Cu2 S1 Se2 Si1 (space group #36) / B3LYP / total magnetic moment per atom 0.00 Bohr magnetons per atom
Ca1 O6 Sr5 (space group #12) / HSE06 / total magnetic moment per atom 0.00 Bohr magnetons per atom
Ga3 O2 Sc9 (space group #164) / r2SCAN (remark: the magnetic order is undecided) / total magnetic moment per atom 0.25 Bohr magnetons per atom
Al1 S1 (space group #160) / r2SCAN+D4 / total magnetic moment per atom 0.00 Bohr magnetons per atom
keithconnite (Pd₂₀Te₇) / r2SCAN+rVV10 / total magnetic moment per atom 0.00 Bohr magnetons per atom
Br3 In1 Sn1 (space group #161) / HSE06 / total magnetic moment per atom 0.00 Bohr magnetons per atom
Hg2 Mn1 Th6 (space group #189) / r2SCAN / total magnetic moment per atom 0.16 Bohr magnetons per atom
Mg2 O8 Ti3 (space group #186) / r2SCAN+U / total magnetic moment per atom 0.00 Bohr magnetons per atom
As1 Lu1 O1 Zn1 (space group #129) / r2SCAN / total magnetic moment per atom 0.00 Bohr magnetons per atom
ordered Cd₀.₇₅Zn₀.₂₅Se (space group #121) / r2SCAN / total magnetic moment per atom 0.00 Bohr magnetons per atom
NdBiO3 (space group R3c) / HSE06 (remark: 4f moments left out) / total magnetic moment per atom 0.00 Bohr magnetons per atom
B2 Ba1 O6 Zr1 (space group #167) / HSE06 / total magnetic moment per atom 0.00 Bohr magnetons per atom